Calculated properties

At the LAK on r2SCAN geometries level, a Zn atom (bonded to 4 O; 2.67 Å from the defect) at an O vacancy (charge +2; the missing O was bonded to 1 Ga and 3 Zn; nearest metals Zn at 2.1 Å, Zn at 2.6 Å, Zn at 2.7 Å, Ga at 2.9 Å and In at 3.5 Å) in glassy InGaZnO4 (remark: such values missed their lab check; a learned potential made the glass) shows a ⁶⁷Zn NMR quadrupolar coupling parameter C_Q of -21.1 MHz.